Calculated properties

- Ba2SrSn3O9 in P-3m1: DFT (LDA) CBM effective mass 0.19 mₑ
- trigonal GeSbScSe₅Sn in P3m1: DFT (LDA) CBM effective mass 0.53 mₑ
- cubic Al₄AsSb₃ in P4̄3m: DFT (LDA) CBM effective mass 0.16 mₑ
- 2H-Te₂W, two-dimensional crystal, 4-layer: LDA (VWN) CBM effective mass 0.44 mₑ
- monoclinic CNNaO in Cm: optB88-vdW CBM effective mass 0.63 mₑ
- Ba2TeS in P4/mmm: DFT (PBEsol) CBM effective mass 0.36 mₑ
- Y3AlO6 in Cmc21: mBJ (remark: doubtful) CBM effective mass 2.32 mₑ
- tetragonal BaO₆SrTi₂ in I4mm: DFT (PBEsol) CBM effective mass 0.61 mₑ